DFT results

At the DFT-r2SCAN level, CuPdSbS3 (space group P212121) shows an electron density of states mass of 1.2 m_e, an effective density of conduction states at 300 K of 3.4e+19 per cm³, a distance to the next conduction band of 0.00 eV, a hole mass of 1.1 m_e, a hole density of states mass of 2.6 m_e and an effective density of valence states at 300 K of 1e+20 per cm³.
According to DFT-r2SCAN, Al11RhY (space group C2/m, no. 12) has a bulk modulus of 99 GPa.
At the DFT-r2SCAN level, K2Na3InO4 (space group Pnnm) shows a mean Bader basin volume (K) of 20.5 Å³, a mean Bader basin volume (Na) of 8.8 Å³, a mean Bader basin volume (In) of 16.2 Å³ and a mean Bader basin volume (O) of 20.3 Å³.
At the DFT-HSE06 level, CrF7MnNa2 (space group P3121, no. 152) shows a calculated least direct gap of 4.46 eV.